A boron–nitrogen divacancy in hexagonal boron nitride (at the measured lattice, charge -1, spin 1/2, about C2v symmetry, nucleus: B with 3 N at 1.44 to 1.47 Å, 3.81 Å from the atom with the most spin, mean of 2 alike) was studied in r²SCAN on HSE06 geometries, where its boron-11 quadrupole coupling constant (QCC) equals 3.68 MHz and its N↑ − N↓ in the atom's Voronoi cell equals 0.004 electrons. The reaction N-H* + Ru(EtCp)2 → N-Ru(EtCp)* + EtCpH (Ru(EtCp)2 = bis(ethylcyclopentadienyl)ruthenium) at a full inhibitor layer of HCOOH (bound by HCOOH + NH2* → CHO2* + NH3; 4.3 per nm²) on a-Si3N4 with 4.3 NH2/nm² and 4.3 NH/nm² (1.16 nm² cell, gas at 10 Pa) was studied in transition-state theory on optB88-vdW//r²SCAN+rVV10 (remark: not checked against measurements; its edge-sharing tetrahedra may be unusually reactive; one patch of a glass that a learned potential made; the slab has a lower form; with estimated vibrations), where its activation energy for reaction out of the adsorbed state from the Arrhenius equation at 250 °C equals 2.59 eV, its log10 of the surface reaction rate constant relative to the adsorbed state, k in s⁻¹, T = 250 °C equals -12.1, its log10 of the back-reaction rate constant in s⁻¹ at 250 °C equals 4.6, its Arrhenius activation energy for desorption of the gaseous product at 250 °C equals 1.34 eV, its lg(k_des/s⁻¹) for gaseous product desorption, T = 250 °C equals 5.5 and its log10 of the probability of reaction per gas-surface collision at 250 °C equals -18.7. N on O's site in amorphous In-Ga-Zn oxide (In:Ga:Zn = 1:4:1) (at an O site originally bonded to Ga at 1.82 Å, Zn at 1.96 Å, In at 2.08 Å) was studied in HSE06 hybrid DFT (remark: a learned potential made the glass; not checked against measurements, and a related check on crystals missed; one site in one model), where its ε(1-/1+) − Ev equals 1.76 eV. Within HSE06 on r²SCAN geometries, an O atom (bonded to 1 In, 1 Ga and 2 Zn at 1.88 to 2.16 Å) in a-In–Ga–Zn–O with cation ratio In:Ga:Zn = 2:1:2 (defect-free, quenched sample 4) (remark: such values missed their lab check; a learned potential made the glass) is found to have a ¹⁷O C_Q of 2.00 MHz. H2O* dissociation into OH* and H* on the Si-terminated (112) surface of tetragonal MoSi2 with 12.1 preadsorbed O atoms per nm² (1.24 nm² cell) was studied in RPBE//rev-vdW-DF2 (remark: not checked against measurements; the surface itself rearranges; the layer rearranges into a higher form than its reference, and a lower one may exist; the layer has a lower arrangement that the search missed; may include a further rebuilding of the surface), where its energy of reaction with all species adsorbed separately equals -0.86 eV. gaseous Ti(NH2)4 (name: tetraamidotitanium) was studied in binary-encounter-Bethe (BEB) theory on Hartree-Fock orbitals with an ωB97M-V threshold (remark: not checked against measurements; Hartree-Fock's electronic state may differ from DFT's), where its total ionization cross section at an incident electron energy of 10 eV equals 0.291 Å², its total ionization cross section at an incident electron energy of 12 eV equals 1.13 Å², its total ionization cross section at an incident electron energy of 15 eV equals 2.61 Å², its total ionization cross section at an incident electron energy of 20 eV equals 5.59 Å², its total ionization cross section at an incident electron energy of 30 eV equals 9.82 Å² and its total ionization cross section at an incident electron energy of 50 eV equals 13.4 Å². An O atom (bonded to 1 In, 1 Ga and 2 Zn; 3.33 Å from the defect) at interstitial H (charge -1; as a hydroxyl; nearest metals Ga at 2.6 Å, Ga at 2.7 Å, Zn at 2.8 Å, In at 2.9 Å and In at 3.0 Å) in low-density a-InGaZnO4 model with ρ = 5.53 g·cm⁻³ was studied in r2SCAN meta-GGA (remark: such values missed their lab check; a learned potential made the glass; metals trap two of the electrons, and in HSE06 such forms are almost never as stable as charge +1; includes a lasting rearrangement of the glass; the sign means little, as η is near 1), where its ¹⁷O C_Q equals 2.43 MHz and its asymmetry ηQ of the quadrupole coupling tensor equals 0.91. Within ωB97M-V//r²SCAN+rVV10, GaMe3 adsorbed on fluorinated β-Ga2O3(010), with 2.9 terminal F and 8.7 bridging F per nm² (coverage 0.73 per nm², intact) (remark: not checked against measurements; partly dissociated, with a bond stretched by over 18%; the surface is metastable, as it has a lower form; at best metastable, as a reacted form is lower in r2SCAN+rVV10) is found to have an E_ads (negative for stable adsorption) of -1.28 eV. A surface Mo atom (bonded to H and 10 Mo, and to C and In of the adsorbate; 0.3 Å above the adsorbate-free surface's top heavy atom) beside the adsorbed product of the step InMe3 → InMe2* + Me* on clean (110) surface of molybdenum (coverage 0.89 per nm²) was studied in r²SCAN ΔSCF on r²SCAN+rVV10 geometries (remark: its lab check passed, but had no case like this; the product may have lower forms), where its Fermi-referenced Mo 3d5/2 XPS binding energy calibrated to a single measured peak equals 228.02 eV, its molybdenum 3d5/2 core-electron binding energy shift (ΔCEBE) from the same level in the substrate equals 0.12 eV, its ΔBE_initial(Mo 3d5/2) vs. substrate peak equals 0.24 eV and its Mo 3d5/2 XPS shift due to final-state effects, measured from the substrate's own peak equals -0.12 eV. polar orthorhombic (Pca21) ZrO2 with Ba on 3.12% of the cation sites and compensating vacancies on 1.56% of the O sites ((111) film at -1% biaxial strain, one quasi-random Zr31BaO63 cell, uniform polarization reversal with the polar and spacer layers swapping roles) was studied in HSE06 on r²SCAN+rVV10 geometries (remark: not checked against measurements), where its ferroelectric switching barrier equals 46.0 meV per formula unit. the gas-phase dissociation InMe2(tBu) → InMe2 + tBu was studied in r²SCAN-D4//ωB97X-D3(BJ) (remark: not checked against measurements), where its BDE(0 K) equals 1.85 eV. the entrance-channel complex of the gas-phase HfI4 + c-(NHSiH2NHSiH2) → Hf(NHSiH2NHSiH2I)I3 reaction (singlet; second reactant: a molecular model of a silazane ring of two Si; surface modeled: silicon nitride) was studied in ωB97X-D3(BJ), where its length of the Hf–I bond that is cleaved in the reaction equals 2.70 Å, its MBO(Hf–I) for the bond broken during the reaction equals 1.09, its length of the Si–N bond that is cleaved in the reaction equals 1.80 Å, its MBO(Si–N) for the bond broken during the reaction equals 0.86, its Hf–N separation for the bond created by the reaction equals 2.31 Å and its MBO of the Hf–N bond that forms in the reaction equals 0.44. Within r2SCAN meta-GGA, C migration by the interstitial mechanism in TiSi (Pnma) (at the highest saddle for diffusion along [010], C next to 2 Ti and 2 Si) is found to have a QTAIM atomic charge q(C) of -2.00 e and a V_Bader(C) of 13.0 Å^3. Within optB88-vdW//rev-vdW-DF2, the reaction Si2H6* + Br* → SiH3SiH2* + HBr* on Si-terminated C54-TiSi2(111) precovered with 8.8 Br per nm² (1.36 nm² cell) (remark: not checked against measurements; the surface itself rearranges; an adsorbed state may be short-lived; the layer rearranges into a higher form than its reference, and a lower one may exist; the layer has a lower arrangement that the search missed; the search may have missed a lower arrangement of the layer; may include a further rebuilding of the surface; the layer is metastable) is found to have an energy of reaction with all species adsorbed separately of 1.46 eV. the vapor-phase conversion of NbI5 and Si2H6 into NbHI4 and SiH3SiH2I by exchange of ligands was studied in ωB97M-V//ωB97X-D3(BJ) (remark: not checked against measurements), where its ΔH‡ (298 K, singlet path, vs. separated reactants) equals 48.9 kJ/mol. Within r²SCAN with HSE06 band edges, W incorporated on the Ti sublattice in anatase titania (#141) (with the pure elements as reservoirs) (remark: not checked against measurements) is found to have a defect formation energy E^f for a mid-gap Fermi level of 0.90 eV and an energetically most favorable charge state, Fermi level halfway between VBM and CBM of 2 e.